Simulation summary

AgSrCO3F (P-6m2)
functional: PBEsol
heat of formation: -1.86 eV/atom

AgBr₅Sn₂ (C2/c)
functional: r²SCAN+rVV10+SOC
remark: doubtful: it includes the strain energy of another functional's geometry
heat of formation: -0.90 eV/atom

AgPdSn₂ (P4/mmm)
functional: r2SCAN
heat of formation: -0.07 eV/atom

Ge₂Ir (I4/mcm)
functional: rVV10
remark: doubtful: it includes the strain energy of another functional's geometry
heat of formation: -0.06 eV/atom

GeS₂SeSn₂ (Cm)
functional: LDA
remark: doubtful: it includes the strain energy of another functional's geometry
heat of formation: -0.42 eV/atom

HfMo₃Nb₆Zr₂ (Cmmm)
functional: MACE-MPA-0 (machine-learned potential)
heat of formation: -0.01 eV/atom

Ga₂SrTe₄ (Cccm)
functional: PBEsol
heat of formation: -0.72 eV/atom

RbTlGe2Cl6 (R3)
functional: HSE06
heat of formation: -1.17 eV/atom

Sr2Al3Sn (R-3m)
functional: HSE06
remark: doubtful: it includes the strain energy of another functional's geometry
heat of formation: -0.34 eV/atom

NbPd₄ (I4/m)
functional: HSE06
heat of formation: -0.48 eV/atom

Mo₄S₃Se₂Te₃ (P3m1)
functional: SCAN
remark: doubtful: it includes the strain energy of another functional's geometry
heat of formation: -0.58 eV/atom

CdSnTe₄Zn₂ (I4̄)
functional: LDA
heat of formation: -0.21 eV/atom

C₂InMgTi₄ (P6̄m2)
functional: AM05
remark: doubtful: it includes the strain energy of another functional's geometry
heat of formation: -0.63 eV/atom

Ta₂Zr (Fd3̄m)
functional: PBEsol
heat of formation: 0.08 eV/atom

CoSi₂WZr (I4̄m2)
functional: AM05
heat of formation: -0.43 eV/atom

CuGaGe (F4̄3m)
functional: PBEsol
heat of formation: -0.03 eV/atom

Ga₂P₃ScZr₆ (C2/m)
functional: PBEsol
heat of formation: -0.81 eV/atom

CInLaN₂O₂ (P3m1)
functional: SevenNet-l3i5 (machine-learned potential)
heat of formation: -1.37 eV/atom

Ti2RhPtPb2 (P-6m2)
functional: PET-OMat-S (machine-learned potential)
heat of formation: -0.23 eV/atom

Cs3Ag2Cl2Br3 (I4/mmm)
functional: MACE-MPA-0 (machine-learned potential)
heat of formation: -1.40 eV/atom

AsMoNi (P6̄2m)
functional: PBEsol
heat of formation: -0.27 eV/atom

Mn4STe3 (R3m)
functional: PBEsol
remark: not the ground state
heat of formation: 0.06 eV/atom

BeHg₃S₄ (I4̄2m)
functional: HSE06
heat of formation: -0.45 eV/atom

Ge₂In (C2/m)
functional: LDA
heat of formation: 0.25 eV/atom